DFT results

cubic IrPbNaH₆ [F4̄3m] by RPA@r2SCAN → formation energy per atom -0.12 eV per atom
TlSbF6 [R-3] by DFT (PBEsol) → formation energy per atom -2.25 eV per atom
rhombohedral Mg₃S₂Se [R3m] by r2SCAN meta-GGA → formation energy per atom -1.59 eV per atom
tetragonal SnAg₂CdTe₄ [I4̄2m] by MACE-MPA-0 (machine-learned potential) → formation energy per atom -0.26 eV per atom
rhombohedral AuRb₃C₄N₄ [R3c] by optB86b-vdW (remark: doubtful: it includes the strain energy of another functional's geometry) → formation energy per atom -0.23 eV per atom
cubic RuLu [Pm3̄m] by HSE06 hybrid DFT → formation energy per atom -0.53 eV per atom
tetragonal In₂Ni₄Rh₂BC [I4/mmm] by DFT (PBEsol) → formation energy per atom -0.20 eV per atom
trigonal SnHfSe₃Te [P3m1] by r2SCAN+rVV10 → formation energy per atom -0.85 eV per atom
Ti5Ir4Al [P4/mmm] by MACE-MPA-0 (machine-learned potential) → formation energy per atom -0.72 eV per atom
trigonal Cd₂Mg₂S₃Se [P3m1] by r2SCAN meta-GGA → formation energy per atom -1.21 eV per atom
Cd3Se2Te [P3m1] by PET-OMAD-S (machine-learned potential) → formation energy per atom -0.49 eV per atom
cubic SnCd₄SiO₈ [F4̄3m] by rMS-RPBEl → formation energy per atom -1.28 eV per atom